vdW-DF-cx gives ordered Y2Si2.5Ge0.5 in C2/m, No. 12 (remark: doubtful: it includes the strain energy of another functional's geometry) an energy of mixing from Y2Ge3 and Y2Si3 in the Immm structure of 5.926 meV/atom.